Calculated properties

crystal  system  method  remark  result
the aqueous cleavage of the Si-N bond of Si(NH2)(OH)2-NH2 (a cluster model of silicon nitride) by H2F3⁻  3 further explicit waters, etchant at 1 mol/L, associative path  ωB97M-V/SMD//B3LYP-D4  this method missed its lab check; the change with temperature is unreliable; ωB97M-V's Si-N barriers are far below those from measured etch rates  maximum Gibbs energy rise from the reactants or any minimum to a later transition state at 80 °C 34.4 kJ mol⁻¹; log₁₀(k_TST/s⁻¹) per bond (80 °C, [etchant] = 1 M) 7.8
the aqueous cleavage of the Ge-O bond of Ge(OH)3-OGe(OH)3 (a cluster model of GeO2) by acid hydrolysis with H3O⁺  no further explicit waters, etchant at 1 mol/L, associative path  ωB97M-V/SMD//B3LYP-D4  this method missed its lab check; the change with temperature is unreliable; with so few waters the barrier may be far off  maximum Gibbs energy rise from the reactants or any minimum to a later transition state at 80 °C 56.9 kJ mol⁻¹; log₁₀(k_TST/s⁻¹) per bond (80 °C, [etchant] = 1 M) 4.4; maximum Gibbs energy rise from the reactants or any minimum to a later transition state at 160 °C 57.4 kJ mol⁻¹; log₁₀(k_TST/s⁻¹) per bond (160 °C, [etchant] = 1 M) 6.0